formula & symmetry & case & method & remark & result \\
\hline
Au8Cu3 & C2/m & neutral H interstitial, 33-atom cell & r²SCAN & - & density of states N(E) averaged over approximately E$_F$ ± 0.4 eV 0.273 states/eV per atom \\
Bi4S3OTe2 & C222 & - & GGA-PBEsol & - & density of states N(E) averaged over approximately E$_F$ ± 0.4 eV 0.293 states/eV per atom \\
MoW$_4$Ge$_5$Si$_5$ & P1, No. 1 & Al substituting for Ge (next to 2 Ge, 3 Si and 5 W), substitution level 1/10 & GGA-PBEsol & - & density of states N(E) averaged over approximately E$_F$ ± 0.4 eV 0.218 states/eV per atom \\
Ba$_2$AuAg$_3$Sn$_4$ intermetallic & P-4m2, No. 115 & neutral Ag-site vacancy (5-fold site), cell size N$_{atoms}$ = 30 & r²SCAN & - & density of states N(E) averaged over approximately E$_F$ ± 0.4 eV 0.476 states/eV per atom \\
PtZn$_3$ intermetallic & C2/m, No. 12 & neutral Zn-site vacancy (site 2 of 3), cell size N$_{atoms}$ = 32 & r²SCAN & - & density of states N(E) averaged over approximately E$_F$ ± 0.4 eV 0.293 states/eV per atom \\
ScIrSn intermetallic & P4/nmm, No. 129 & Zr substituting for Sc, substitution level 1/8 & rev-vdW-DF2 & doubtful: the average over energy may be far from the value at the Fermi level itself, and can even change the other way & density of states N(E) averaged over approximately E$_F$ ± 0.4 eV 0.446 states/eV per atom \\
Ti6TaIn5 & Cmmm & - & GGA-PBEsol & - & density of states N(E) averaged over approximately E$_F$ ± 0.4 eV 0.910 states/eV per atom \\
W$_3$Mo$_3$Cr$_2$N$_8$ (tungsten molybdenum chromium nitride) & P3m1, No. 156 & Sb substituting for Mo (site 3 of 3), x_Sb = 11.1% & HSE12 & doubtful: the cells may be in different spin or electronic states, so their differences needn't come from the stated change & density of states N(E) averaged over approximately E$_F$ ± 0.4 eV 0.194 states/eV per atom; spin polarization around the Fermi energy -11.60 %; net magnetic moment of the simulation cell (spin only) 16.2 μB; maximum site-projected spin moment 2.744 μB \\